At the v2-sregTM level, FeGa2Ni (space group P4/mmm) shows a density of states within about 0.2 eV of the Fermi energy of 0.460 states/eV per atom and a mean Fermi velocity ⟨v_F⟩ of 3.428 10⁵ m/s.

According to HSE06 hybrid DFT, rhombohedral CuLaO3 ((0001) in-plane biaxial strain of -1%) has a theoretical bandgap of 0.00 eV.

At the DFT (PBEsol) level, AgHg2InSe2S2 (space group Cm) shows an E − E(Fmm2 ordering) of -1.667 meV per atom.

According to r2SCAN meta-GGA, CoNiSi2 (space group P21) (under +5.4% shear between [010] and [001]) has a mean nearest-neighbour distance of 2.306 Å, a shortest Si–neighbor distance in the first coordination shell of 2.268 Å and a longest Si bond length in the first coordination shell of 2.813 Å.